At the r²SCAN+rVV10 level, BaScBi2 (C2/m) shows a calculated energy gap of 0.00 eV.